Computed values

PBEsol gives Pb_Ag in wurtz-stannite SnCdAg2S4 (1 in 8) a ΔE_sub of 0.53 eV.